Calculated properties

formula	symmetry	case	functional	result
trigonal MnSrAsO6	P312	O_i (q = 0) defect, calculated in a cell of 27 atoms	PBEsol+DMFT	largest lasting moment of a d shell in the paramagnet 2.882 μB; largest instantaneous moment of a d shell 3.118 μB
Heusler AlCo2Ti	Fm-3m	Cd_Al defect, 1 of 8 replaced	PBEsol+DMFT	largest lasting moment of a d shell in the paramagnet 0.346 μB; largest instantaneous moment of a d shell 1.591 μB
tetragonal Al2Ni2PtCo	P4mm	(1 1 0) facet, 6.0 Å slab	PBEsol+DMFT	largest lasting moment of a d shell in the paramagnet 0.942 μB; largest instantaneous moment of a d shell 1.591 μB; mass enhancement of the quasiparticles 2.006
WMoAl2N4	P3m1	(11-20) surface, 7.5 Å film	PBEsol+DMFT	largest lasting moment of a d shell in the paramagnet 0.130 μB; largest instantaneous moment of a d shell 1.749 μB; mass enhancement of the quasiparticles 1.083
orthorhombic MoZrO4	Cmmm	v_Zr (q = 0) defect, calculated in a cell of 24 atoms	PBEsol+DMFT	largest lasting moment of a d shell in the paramagnet 0.949 μB; largest instantaneous moment of a d shell 1.678 μB
Cr2Pd2C	-	(10-11) film, about 7 Å thick (on the ordered crystal's own axes), with Mn for the outermost Cr	PBEsol+DMFT	largest lasting moment of a d shell in the paramagnet 3.097 μB; largest instantaneous moment of a d shell 3.366 μB
Cu3Au-type Pt3Cr	-	Zn_Pt defect, 1 of 24 replaced	PBEsol+DMFT	largest lasting moment of a d shell in the paramagnet 3.578 μB; largest instantaneous moment of a d shell 3.809 μB
tetragonal Ni6FeMn	P4/mmm	-	PBEsol+DMFT	largest lasting moment of a d shell in the paramagnet 3.430 μB; largest instantaneous moment of a d shell 3.613 μB